Simulation summary

Rb2GeBr2I2 (I4/mmm), under biaxial strain of +2% in the (001) plane, other dimensions fixed / LAK / electron effective mass m* 0.24 mₑ
L12 FePt3 (Pm-3m), under uniaxial strain of +1.6% in the [111] direction / PBEsol+SOC (remark: not the ground state) / net spin moment 1.1 μB/atom; vs measured: unstrained FePt3 (disordered, Fm-3m): saturation moment per atom = 1 μB (disordered by plastic deformation, 24.9 at.% Fe)
Ga4P3As (R3m) / GGA-PBEsol / calculated energy gap 1.2 eV; vs measured: GaP0.75As0.25 (alloy, F-43m): band gap = 2.12 eV (300 K, indirect, single-crystal epitaxial film, optical measurement)
Sn5Pb4Si3 (P3m1), at a pressure of 1 GPa / GGA-PBEsol / mean atomic volume 32 Å³ per atom
Sr3HfTiO7 (I4mm) / HSE / calculated smallest direct gap 3.650 eV
K3MnCl5 (I4/mcm), without spin polarization / GGA-PBEsol / energy difference ΔE with respect to the ferromagnetically initialised state 3129 meV per Mn atom
Ru3CoCu6Al2 (Cm) / GGA-PBEsol / mean atomic volume 12 Å³ per atom
K2UF6 (potassium hexafluorouranate(IV)) (P-62m) / HISS / calculated energy gap 5.3 eV
VPt3Se6Te2 (P3m1), under uniaxial strain of +1% in the [11-20] direction / PBEsol+DMFT / max. long-lived d moment (PM state) 2.078 μ_B / largest instantaneous d-electron local moment 2.496 μ_B
In2Ni3As (R-3m) / r²SCAN / mean atomic volume 15 Å³ per atom
LiVPtHg (F-43m) / r²SCAN / bulk modulus 147 GPa
LaCu2BiO2Te2 (Cm) / SevenNet-0 (machine-learned potential) / mean atomic volume 21 Å³ per atom
In7GaAs4Bi4 (Pm) / N12 / calculated energy gap 0.0 eV
Ca4Sn2S3O5 (Pm) / GGA-PBEsol / mean atomic volume 17 Å³ per atom
Ni4CuIn5 (P3m1) / r²SCAN / mean atomic volume 17 Å³ per atom
Al2Si2S5O (Cm) / HSE / calculated smallest direct gap 3.220 eV